Calculated properties

Calculations on Ga2CuRh2MnTi2 (#115) with r²SCAN yield an elastic stiffness constant C11 of 326 GPa, an elastic stiffness constant C12 of 111 GPa, an elastic stiffness constant C13 of 156 GPa, an elastic stiffness constant C33 of 268 GPa, an elastic stiffness constant C44 of 111 GPa and an elastic stiffness constant C66 of 71.5 GPa.